{"formula": "YAgSe2", "sg": "C2/m", "xc": "DFT-r2SCAN", "atomic volume [Å³/atom]": 26.2}